First-principles data

Formula	System	Theory	Result
second transition state in the aqueous cleavage of the Ga-N bond of Ga(OH)2(H2O)-NHGa(OH)2(H2O) (a cluster model of GaN) by oxalic acid	3 further explicit waters, etchant at 1 mol/L, a path on which the metal first binds the new group; at this point: Ga-O forms	ωB97M-V/SMD//B3LYP-D4	Wiberg bond index of the forming Ga–O bond 0.07
second transition state in the aqueous cleavage of the Ga-O bond of Ga(OH)2(H2O)-OZn(OH)(H2O)2 (a cluster model of an oxide of In, Ga, Zn or Sn, such as IGZO or ITO) by HF with H3O⁺	3 further explicit waters, etchant at 1 mol/L, its parts already together, a path on which the metal first binds the new group; at this point: Ga-O breaks and 2 H transfers	ωB97M-V/SMD//B3LYP-D4	WBI(Ga–O_leaving) 0.32; IAO charge on the central Ga atom 1.35 e; IAO charge on the leaving O -0.86 e